Calculated properties

Ti6Ga2O (Fm-3m) by SevenNet-0 (machine-learned potential) -> Hill-averaged shear modulus G_H 31.38 GPa, Hill-averaged Young's modulus 87.61 GPa, elastic modulus C11 172.0 GPa, elastic modulus C12 124.3 GPa, elastic modulus C44 37.71 GPa, Hill-averaged Poisson ratio 0.396
BaCo6As2 (P4/mmm), +2.4% biaxial strain in the (001) plane by MGGAC -> net magnetization 1.17 Bohr magnetons per atom
In4PSb3 (R3m) by PET-OMat-S (machine-learned potential) -> bulk elastic modulus 40 GPa
Pb6CdSTe6 (R3m), +0.5% biaxial strain in the (0001) plane by PET-MAD-S 1.6 (machine-learned potential) -> average volume per atom 32.9 Å^3/atom
Mn3FePt4 (P4/mmm) by DFT (r2SCAN) (remark: not the ground state; without LO-TO splitting) -> highest phonon wavenumber at q = 0 (without LO–TO splitting) 261 1/cm
Ta11Cr (Cmmm), +1.6% biaxial strain in the (100) plane by DFT (r2SCAN) -> average volume per atom 17.8 Å^3/atom
CaLaSe2 (P4/mmm) by hybrid DFT (HSE06) -> average volume per atom 27.3 Å^3/atom
beta-O (R-3m) by r²SCAN+D3(BJ) -> ρ_calc 1.529 g/cm3, mean nearest-neighbour distance 1.205 Å [expt.: density 1.495 g/cm³ (β, crystallographic)]